Simulation summary

[r2SCAN meta-GGA] MgAg2Cu, film, in (110) orientation,, ca. 11 Å thick, outermost silver exchanged for gold: computed band gap Eg = 0.0 eV
[HSE06 hybrid DFT] RuCuZn2 (Fm-3m), (110) surface, 6.2 Å film: computed band gap Eg = 0.0 eV